DFT results

At the DFT (r2SCAN) level, CaIrGe (Pnma) shows a Ca-site V_zz of -1.09 ×10²¹ V/m², a Ca quadrupolar asymmetry parameter η_Q of 0.74, an absolute value of eQV_zz/h at the calcium nucleus of 1.07 MHz, a highest pure quadrupole resonance frequency of calcium of 0.216 MHz, a Ge-site V_zz of 5.34 ×10²¹ V/m² and a Ge quadrupolar asymmetry parameter η_Q of 0.41. According to DFT (r2SCAN), Zr3InS (No. 12) has a density of states at the Fermi level of 0.48 per eV per atom.